| Compound | Case | Method | Remark | Result |
|---|---|---|---|---|
| H2O on chlorinated r-TiO2(110) with terminal and bridging Cl densities of 2.6 and 2.6 nm⁻² | coverage 0.87 per nm², intact | RPA+rSE@PBEsol//r2SCAN+rVV10 | not checked against measurements; depends on the slab's thickness | energy of adsorption, negative when adsorption is favorable -1.40 eV |
| WCl6/a-HfO2 with 6.7 surface OH groups per nm² | coverage 0.84 per nm², intact | rev-vdW-DF2//r2SCAN+rVV10 | not checked against measurements; one small patch, and a learned potential made the glass; at best metastable, as a reacted form is lower in r2SCAN+rVV10; a bond of the surface opens | energy of adsorption, negative when adsorption is favorable -1.03 eV |
| MoO2Cl2 adsorbed on Si-terminated tetragonal MoSi2(112) precovered with 8.1 Cl per nm² | 1.24 nm² cell | rev-vdW-DF2 | this method missed its lab check on clean surfaces; the surface itself rearranges; the layer rearranges into a higher form than its reference, and a lower one may exist; it may split as it lands; the layer has a lower arrangement that the search missed; may include a further rebuilding of the surface | E_ad (negative = bound) -1.05 eV |
| HMe-amd adsorbed on Co/Si-terminated CoSi(100) | HMe-amd: N,N'-dimethylacetamidine | RPBE//rev-vdW-DF2 | the same calculation in rev-vdW-DF2 missed its lab check | E_ad (negative = bound) -0.38 eV; energy of formation from CH4(g), NH3(g) and H2(g) 4.94 eV |
| TiCl4 on TiN(111) terminated by a complete O layer in the following N positions, with H on one third of the O | coverage 1.08 per nm², intact | RPA@PBEsol//r2SCAN+rVV10 | not checked against measurements; an idealized termination | energy of adsorption, negative when adsorption is favorable -0.66 eV |
| AlEt3 adsorbed on hydroxylated wurtzite ZnO(10-10), with 3.0 terminal OH, 3.0 bridging OH and 3.0 H2O per nm² | coverage 0.75 per nm², intact | RPBE-D3//r2SCAN+rVV10 | not checked against measurements; counts from the monomer, though the vapour can be largely dimers; a bond of the surface opens | energy of adsorption, negative when adsorption is favorable -1.67 eV |
| O2 adsorbed on α-cristobalite SiO2(101) with 2.4 OSiMe3 and 2.4 OH per nm² | coverage 0.61 per nm², intact | ωB97M-V//r2SCAN+rVV10 | not checked against measurements; one of several forms of this termination; at best metastable, as a reacted form is lower in r2SCAN+rVV10 | energy of adsorption, negative when adsorption is favorable -0.20 eV |
| TiCl4 adsorbate on a fluorinated m-ZrO2(-111) slab, 18.0 F atoms/nm² | coverage 0.75 per nm², intact | RPA+rSE@PBEsol//r2SCAN+rVV10 | not checked against measurements; partly dissociated, with a bond stretched by over 18%; the surface is metastable, as it has a lower form; a bond of the surface opens | energy of adsorption, negative when adsorption is favorable -1.16 eV |
| Si2H6 adsorbed on 4H-SiC(0001) with monolayer OH termination of the top Si atoms | coverage 1.02 per nm², intact | HSE06-D3//r2SCAN+rVV10 | not checked against measurements; an idealized termination | energy of adsorption, negative when adsorption is favorable -0.35 eV |
| SiMe2(NMe2)2 adsorbed on bare rutile SnO2(110) | coverage 0.78 per nm², intact | RPBE-D3//r2SCAN+rVV10 | not checked against measurements; depends on the slab's thickness; at best metastable, as a reacted form is lower in r2SCAN+rVV10 | energy of adsorption, negative when adsorption is favorable -1.59 eV |
| SiH4 on O-precovered W(110) (half monolayer, threefold hollows, 2×1 periodicity) | coverage 0.88 per nm², intact | RPBE | not checked against measurements; at best metastable, as a reacted form is lower in r2SCAN+rVV10 | energy of adsorption, negative when adsorption is favorable -0.02 eV |
| Co(CO)3(NO)(ads) on freestanding ML-MoS2 | coverage 0.72 per nm², intact | rev-vdW-DF2//r2SCAN+rVV10 | not checked against measurements | energy of adsorption, negative when adsorption is favorable -0.35 eV |
| SiH3(NMe2) adsorbed on hydroxylated bixbyite Y2O3(111), with 3.1 bridging OH per nm² | coverage 0.52 per nm², intact | r2SCAN+rVV10 | not checked against measurements | energy of adsorption, negative when adsorption is favorable -1.57 eV |
| adsorbed SF6 on Si(111):CH3 with every surface Si site bearing one CH3 | coverage 0.87 per nm², intact | rev-vdW-DF2//r2SCAN+rVV10 | not checked against measurements | energy of adsorption, negative when adsorption is favorable -0.15 eV |
| Si2Cl6 adsorbed on Si-terminated CoSi2(111) | - | rev-vdW-DF2 | this method missed its lab check | E_ad (negative = bound) -0.49 eV; energy of formation from HCl(g), SiH4(g) and H2(g) -5.24 eV |
| SiMe4 adsorbed on Ir(111), with a quarter layer of O in fcc hollows (2×2) | coverage 0.98 per nm², intact | vdW-DF2 | not checked against measurements | energy of adsorption, negative when adsorption is favorable -0.46 eV |
| SiCl4 adsorbed on β-Si3N4(0001) with 6.0 Si-H and 6.0 NH per nm² | coverage 0.67 per nm², intact | CCSD(T)-corrected RPA+rSE//r2SCAN+rVV10 | not checked against measurements | energy of adsorption, negative when adsorption is favorable -0.36 eV |
| C6H6 adsorbed on Si-terminated t-WSi2(112) | - | rev-vdW-DF2 | this method missed its lab check | E_ad (negative = bound) -0.99 eV; E_f (vs. CH4(g), H2(g)) 5.37 eV |
| COS adsorption complex on clean Mo(110) | coverage 0.89 per nm², intact | rev-vdW-DF2 | the same calculation in r2SCAN+rVV10 missed its lab check; partly dissociated, with a bond stretched by over 18%; at best metastable, as a reacted form is lower in r2SCAN+rVV10 | energy of adsorption, negative when adsorption is favorable -2.81 eV |
| H2 adsorbed on bare amorphous InGaZnO4 | coverage 0.86 per nm², intact | rev-vdW-DF2//r2SCAN+rVV10 | not checked against measurements; one small patch, and a learned potential made the glass | energy of adsorption, negative when adsorption is favorable -0.15 eV |
| MeSH adsorbed on amorphous Si2N2O with 1.7 NH2, 3.4 OH and 3.4 NH per nm² | coverage 0.85 per nm², intact | rev-vdW-DF2//r2SCAN+rVV10 | not checked against measurements; one small patch, and a learned potential made the glass; the surface is metastable, as it has a lower form | energy of adsorption, negative when adsorption is favorable -0.51 eV |
| atomic hydrogen on the bare germanium (100) surface with p(2×2) tilted dimers | coverage 0.78 per nm² | rev-vdW-DF2//r2SCAN+rVV10 | the same calculation in r2SCAN+rVV10 missed its lab check | energy of adsorption, negative when adsorption is favorable -2.57 eV; adsorption energy referenced to half a gas-phase H2 molecule -0.14 eV |
| CO on unpassivated GaAs(110) | coverage 0.74 per nm², intact | HSE06-D3//r2SCAN+rVV10 | the same calculation in r2SCAN+rVV10 missed its lab check | energy of adsorption, negative when adsorption is favorable -0.45 eV |
| cyclo[C(O)CH2CHCHCHCHCHCH] surface species on copper (111) | - | r2SCAN+rVV10//rev-vdW-DF2 | the same calculation in rev-vdW-DF2 missed its lab check | E_ad (negative = bound) -1.91 eV; energy of formation from H2O(g), CH4(g) and H2(g) 9.96 eV |
| PF3 adsorbed on the Ru(0001) surface precovered with 5.9 × 10^14 CO/cm² | 1.02 nm² cell | RPBE//rev-vdW-DF2 | the same calculation in rev-vdW-DF2 missed its lab check on clean surfaces | E_ad (negative = bound) -0.86 eV; adsorption energy penalty vs. the clean surface (positive = weaker binding) 0.35 eV |
| Al(CH3)2Cl(ads) on Rh(211) | - | rev-vdW-DF2 | this method missed its lab check; some starts fell apart, so it may be short-lived | E_ad (negative = bound) -2.49 eV; formation energy w.r.t. Al(s) + CH4(g) + HCl(g) + H2(g) -2.35 eV |
| octafluorocyclobutane adsorbed on bare MgO(100) | coverage 0.71 per nm², intact | RPBE-D3//r2SCAN+rVV10 | not checked against measurements | energy of adsorption, negative when adsorption is favorable -0.27 eV |
| HF on unpassivated InAs(110) | coverage 0.64 per nm², intact | ωB97M-V//r2SCAN+rVV10 | the same calculation in r2SCAN+rVV10 missed its lab check | energy of adsorption, negative when adsorption is favorable -0.51 eV |
| CH4/NiAl(110) adsorption system (Al/Ni-terminated, 8.5 CH3/nm² preadsorbed) | 0.94 nm² cell | rev-vdW-DF2 | this method missed its lab check on clean surfaces | E_ad (negative = bound) -0.13 eV; adsorption energy penalty vs. the clean surface (positive = weaker binding) -0.02 eV |
| atomic Cl adsorbed on bare WC(0001), ending in W | coverage 1.14 per nm² | RPBE | the same calculation in r2SCAN+rVV10 missed its lab check | energy of adsorption, negative when adsorption is favorable -4.00 eV; adsorption energy referenced to half a gas-phase Cl2 molecule -2.71 eV |
| Hf(NEt2)4 adsorbed on Si0.5Ge0.5(100)-(2×1), with one H on each dimer atom | coverage 0.41 per nm², intact | ωB97M-V//r2SCAN+rVV10 | not checked against measurements; one random arrangement of the alloy | energy of adsorption, negative when adsorption is favorable -0.98 eV |
| tBuCOOH adsorbed on amorphous Al2O3 with 7.2 OH per nm² | coverage 0.90 per nm², intact | rev-vdW-DF2//r2SCAN+rVV10 | not checked against measurements; one small patch, and a learned potential made the glass; the surface is metastable, as it has a lower form | energy of adsorption, negative when adsorption is favorable -1.41 eV |